Calculated properties

* silanol-terminated SiO<sub>2</sub> (α-cristobalite, (101) face) with 4.9 single ≡Si–OH sites per nm², C atom (in C6H18N3Sn; bonded to 3 H and N; one of 6 alike) of the adsorbed product of the step O-H* + Sn(NMe2)4 → O-Sn(NMe2)3* + HNMe2, coverage = 0.61/nm2: r2SCAN+rVV10 (remark: the product may have lower forms) length of the shortest carbon–hydrogen bond 1.09 Å, max. C-H bond distance 1.10 Å, bond distance R(C–N) 1.47 Å, Δz above the uppermost heavy atom of the adsorbate-free surface 1.2 Å